Calculated properties

* monoclinic FeCo3Pt intermetallic (space group P21/m), (010) facet, thickness t = 5.4 Å: GGA-PBEsol workfunction 4.9 eV
* NbMnRuIr (space group F-43m), (110) surface, 8.7 Å film: LDA workfunction 4.9 eV
* orthorhombic FeCoNi intermetallic (space group Pnma), (001) facet, thickness t = 3.7 Å: HISS (remark: doubtful) workfunction 3.5 eV
* rhombohedral Ti2TaMo2 intermetallic (space group R-3m), (0001) facet, thickness t = 13.9 Å: HSE workfunction 3.5 eV
* hexagonal Sc3Au2CuZn3 intermetallic (space group P-62m), (10-10) facet, thickness t = 12.2 Å: vdW-DF workfunction 3.3 eV
* TiV2Ir (space group Ama2), (110) surface, 3.9 Å film: r2SCAN+SOC workfunction 3.8 eV
* tetragonal cobalt nickel silicide (CoNi4Si10) (space group I4/m), (101) facet, thickness t = 9.1 Å: GGA-PBEsol workfunction 5.0 eV
* tetragonal yttrium scandium arsenide (YScAs) (space group P4/nmm), (101) facet, thickness t = 7.2 Å: GGA-PBEsol workfunction 2.6 eV
* Ru2CuAl3, (010) film, about 12 Å thick ({110} on the underlying cubic axes), with Ir for the outermost Ru: GGA-PBEsol workfunction 4.7 eV
* monoclinic PdAu4In intermetallic (space group C2/m), (100) facet, thickness t = 4.3 Å: LDA (remark: doubtful) workfunction 5.2 eV
* BaRu2As2, (101) film, about 8 Å thick (on the ordered crystal's own axes), with Sb for the outermost As: r²SCAN workfunction 4.4 eV
* orthorhombic Ca3Ir2Zn3 intermetallic (space group Cmcm), (001) facet, thickness t = 14.8 Å: LDA workfunction 3.5 eV